{"compound": "CuBr", "space_group": "P63/mmc", "method": "WC", "remark": "doubtful: it includes the strain energy of another functional's geometry", "ΔE relative to Pa-3 [meV per atom]": 15.90}